First-principles data

According to LAK + Landauer transport, Ru at the Σ9 (114)[1-10] symmetric tilt grain boundary in fcc Cu (Cu-site substitution, solute areal density 0.92 nm⁻²) (remark: the same calculation in r2SCAN missed its lab check on pure metals' clean boundaries; a lower structure may exist; may not be converged) has a ΔRA relative to the clean boundary of 0.129 fΩ m², an AR of 0.251 fΩ m², a mean electron reflectivity of 22.1 % and a Landauer–Büttiker conductance per unit area of 0.8800 ×10¹⁵ S/m².
At the r2SCAN + Landauer transport level, the W_Ni defect at the Σ9 (221)[1-10] symmetric tilt GB in CsCl-type NiAl (number of solute atoms per unit GB area = 1.35 nm⁻²) (remark: this method missed its lab check on pure metals' clean boundaries; a lower structure may exist; may not be converged) shows a ΔRA relative to the clean boundary of 0.12 fΩ m², an AR of 1.23 fΩ m², a mean electron reflectivity of 56.7 % and a Landauer–Büttiker conductance per unit area of 0.4593 ×10¹⁵ S/m².
According to PBEsol + Landauer transport, ruthenium at a Σ5 (001) twist grain boundary in face-centered cubic iridium (Ir-site substitution, solute areal density 1.35 nm⁻²) (remark: the same calculation in r2SCAN missed its lab check on pure metals' clean boundaries; may not be converged) has a ΔRA relative to the clean boundary of 0.014 fΩ m², an AR of 0.615 fΩ m², a mean electron reflectivity of 55.7 % and a Landauer–Büttiker conductance per unit area of 0.9049 ×10¹⁵ S/m².
At the PBEsol with spin–orbit coupling + Landauer transport level, Sn at the symmetric Σ5 (310)[001] tilt GB in W (bcc) (W-site substitution, solute areal density 3.15 nm⁻²) (remark: the same calculation in r2SCAN missed its lab check on pure metals' clean boundaries; may not be converged) shows a ΔRA relative to the clean boundary of 0.59 fΩ m², an AR of 1.83 fΩ m², a mean electron reflectivity of 59.7 % and a Landauer–Büttiker conductance per unit area of 0.3254 ×10¹⁵ S/m².